Simulation summary

At the RPBE//r²SCAN+rVV10 level, the reaction C2H5* + H* → C2H6(g) (recombinative desorption) at two bonded surface atoms (Al-C2H5 and Sb-H) on otherwise clean AlSb(110) (1.61 nm² cell) (remark: not checked against measurements) shows an energy of reaction to the separated products of -0.66 eV, a reaction energy ΔE before by-product desorption, products adsorbed of -0.49 eV and a desorption energy of the volatile product of -0.17 eV.
According to PBEsol on HSE06 geometries, substitutional hafnium on the aluminum site complexed with substitutional germanium on the aluminum site in α-aluminum oxide (charge -1, spin 1/2, about C3 symmetry, nucleus: Al with 6 O at 1.86 to 1.99 Å, 3.33 Å from the atom with the most spin) (remark: the isotropic part lacks core polarization) has an isotropic ²⁷Al HFCC of -0.58 MHz and a ²⁷Al anisotropic hyperfine constant b (A∥ = a + 2b) of 1.05 MHz.